Calculated properties

## an O vacancy with 2 N in place of 2 O beside it near the interface of amorphous SiO2 on amorphous InGaZnO4, 0.8 Å into the amorphous InGaZnO4 from interface 1
DFT-r2SCAN results
remark: one site in one model; a metastable level in HSE06; includes a wider rearrangement of the stack; the same calculation in HSE06 missed its lab check
+1/0 CTL referenced to the VBM of amorphous InGaZnO₄: 0.54 eV

## missing O atom with S added, near the boundary of amorphous Al₂O₃ on amorphous InGaZnO₄, 2.0 angstroms inside the Al₂O₃ (amorphous) from interface 1
HISS results
remark: one site in one model; one charge is only metastable; the same calculation in HSE06 missed its lab check
+2/+1 CTL referenced to the VBM of amorphous InGaZnO₄: 3.74 eV